Calculated properties

With a mean-field microkinetic model on optB88-vdW//rev-vdW-DF2 (worse than guessing on published processes), we obtain for thermal ALD of Cu on Cu(111) from [Cu(iPr-amd)]2, then chd (doses: 10 Pa for 2 s then 100 Pa for 10 s, with 5 s purges, chd: 1,3-cyclohexadiene, iPr-amd: N,N'-diisopropylacetamidinate) (remark: this model missed its lab check; the precursor already loosens a ligand as it lands; the model has no sink for the precursor's carbon, so any that stays limits growth; unlimited, CVD-like growth from an endless supply of gas, with solid C favoured) a net growth per cycle of copper at a deposition temperature of 400 °C of 55000 atoms/nm².